DFT results

Crystal & Space group & Functional & Remark & Electron effective mass m* [m₀] \\
\hline
SnZrBr$_6$ (tin zirconium bromide) & R$\bar{3}$, No. 148 & TASK & - & 0.61 \\
BaMgC$_4$ (barium magnesium carbide) & Cmmm, No. 65 & DFT-LDA & - & 0.54 \\
LaCu2BiO2Se2 & P4mm & DFT (PBEsol) & doubtful: the gap is so narrow that the bands may be inverted & 0.17 \\
SrPbBr$_2$Cl$_2$ & P$\bar{4}$m2, No. 115 & DFT (PBEsol) & - & 0.42 \\
CdGa$_4$P$_4$S & R3m, No. 160 & hybrid DFT (HSE06) & doubtful & 0.32 \\
ordered Mg$_{1.5}$Zn$_{0.5}$SiO$_4$ & R$\bar{3}$m, No. 166 & r²SCAN+D3(BJ) & - & 0.37 \\
K$_2$LiAs (potassium lithium arsenide) & R3m, No. 160 & hybrid DFT (HSE06) & - & 0.16 \\
KLiZnSe$_2$ (potassium lithium zinc selenide) & I$\bar{4}$m2, No. 119 & SOGGA & - & 0.18 \\
Li$_2$CaOTe & P4/mmm, No. 123 & MS-PBEl & - & 0.34 \\
MgZn4S4Te & R3m & hybrid DFT (HSE06) & - & 0.20 \\
MgAl$_2$Te$_4$ (magnesium aluminum telluride) & R$\bar{3}$m, No. 166 & rev-vdW-DF2 & - & 0.14 \\
ordered InSiTe$_{0.5}$S$_{2.5}$ & Cm, No. 8 & BEEF-vdW & - & 0.22 \\
potassium metaarsenate (KAsO$_3$) & R$\bar{3}$, No. 148 & DFT (r2SCAN) & - & 0.49 \\
Al2PBi & Pmc21 & DFT (PBEsol) & doubtful: the gap is so narrow that the bands may be inverted & 0.13 \\
SrCaAlNbO$_6$ & F$\bar{4}$3m, No. 216 & AM05 & - & 0.82 \\
ordered Rb$_{0.5}$K$_{0.5}$AuSe$_{0.5}$S$_{0.5}$ & Amm2, No. 38 & SCAN+rVV10 & - & 0.41 \\
K$_2$GaScO$_4$ (potassium gallium scandium oxide) & P2/m, No. 10 & DFT (r2SCAN) & - & 0.40 \\
Fr$_2$AgBiBr$_6$ (francium silver bismuth bromide) & Fm$\bar{3}$m, No. 225 & DFT (r2SCAN) & - & 0.29 \\
AgGeTaO$_5$ & C2/c, No. 15 & DFT (PBEsol) & - & 0.43 \\
barium orthostannate (Ba$_2$SnO$_4$) & Pbam, No. 55 & HSE12 & - & 0.40 \\
Ca$_2$CdTeO$_6$ & R3, No. 146 & r²SCAN+D4 & - & 0.43 \\
MgNa2SnTe4 & I-4 & v2-sregTM & - & 0.67 \\
YGe$_2$TaO$_8$ & I$\bar{4}$m2, No. 119 & DFT (PBEsol) & doubtful & 1.53 \\
NaTlSe$_2$S & Cm, No. 8 & SG4 & - & 0.26 \\